- Ru(chd) adsorbed on Ru(10-15) precovered with 11.8 O per nm², 1.35 nm² cell, chd: 1,3-cyclohexadiene: RPBE//rev-vdW-DF2 (remark: the same calculation in rev-vdW-DF2 missed its lab check on clean surfaces; the layer rearranges into a higher form than its reference, and a lower one may exist; the search may have missed a lower arrangement of the layer; it binds differently on the clean surface) change in adsorption energy from the clean surface (positive if weaker) 1.71 eV
- chd adsorbed on Mo(110) precovered with 1.1 PhMe per nm², 1.75 nm² cell, chd: 1,3-cyclohexadiene: optB88-vdW//rev-vdW-DF2 (remark: the same calculation in rev-vdW-DF2 missed its lab check on clean surfaces; the clean surface's cell may differ in width) change in adsorption energy from the clean surface (positive if weaker) 0.09 eV
- Rh(211) precovered with 7.9 O/nm² and bearing adsorbed Rh(C$_{2}$H$_{4}$)$_{2}$(acac), 1.78 nm² cell, acac: acetylacetonate: rev-vdW-DF2 (remark: this method missed its lab check on clean surfaces; the surface itself rearranges; it binds differently on the clean surface) change in adsorption energy from the clean surface (positive if weaker) 1.11 eV
- adsorbed CH$_{2}$CH$_{2}$I on Me-amd-precovered (2.5 nm⁻²) Ir(111), 1.61 nm² cell, Me-amd: N,N'-dimethylacetamidinate: optB88-vdW//rev-vdW-DF2 (remark: the same calculation in rev-vdW-DF2 missed its lab check on clean surfaces; the clean surface's cell may differ in width) change in adsorption energy from the clean surface (positive if weaker) 0.26 eV